r²SCAN on r²SCAN+rVV10 geometries predicts that a surface Ru atom (bonded to 9 Ru, and to Cl of the adsorbate; level with the adsorbate-free surface's top heavy atom; one of 6 alike) beside reacted WCl5 (split into Cl3W (on Ru) and 2 × Cl (on Ru)) on uncovered (0001) face of ruthenium (θ = 0.99 nm⁻²) (remark: other products may be lower) has an initial-state Bader charge of Ru (no core hole) of 0.08 e, a final-state partial charge on Ru from Bader analysis, including the charge of the core hole of -0.20 e and a highest minus lowest initial-state Ru 3d5/2 core-level shift (CLS) among like atoms of 0.12 eV.